First-principles data

1. MgCN2 (P63/mmc): HSE06 calculated band-gap energy 5.04 eV
2. half-Heusler MgAuSn: r2SCAN magnetization M 0.00 μB/atom
3. CaPb₃Se₄ (#221): HSE06 calculated band-gap energy 0.73 eV
4. AcTh₂PS₄ (#33): HSE06 calculated band-gap energy 1.31 eV